Computed values

## CuRh4Sc3(10-10) (R-3m), 3.8 Å film
hybrid DFT (HSE06) results
remark: doubtful: it includes the strain energy of another functional's geometry
surface energy: 2.0 J m⁻²

## CoCu2Zr(100) (I4/mmm), 7.2 Å film
DFT (r2SCAN) results
remark: doubtful: the cells may be in different spin or electronic states, so their differences needn't come from the stated change
surface energy: 2.2 J m⁻²

## KScSe2(11-20) (R-3m), 3.9 Å film
PET-MAD-S 1.6 (machine-learned potential) results
surface energy: 0.4 J m⁻²

## GaSb2Y6(10-10) (P-62m), 14.1 Å film
DFT (PBEsol) results
surface energy: 1.0 J m⁻²

## Ni3Fe (P63/mmc), (0001) surface, 6.0 Å film
r2SCAN+rVV10 results
surface energy: 2.5 J m⁻²

## ReCr2O6 (P42/mnm), (100) surface, 9.0 Å film
CHGNet 0.3.0 (machine-learned potential) results
surface energy: 0.8 J m⁻²

## AgLaNiSi2(100) (P4/nmm), 8.3 Å film
hybrid DFT (HSE06) results
remark: doubtful: it includes the strain energy of another functional's geometry
surface energy: 1.5 J m⁻²

## IrY8Zn2(110) (C2/m), 9.6 Å film
N12 results
remark: doubtful: it includes the strain energy of another functional's geometry
surface energy: 1.2 J m⁻²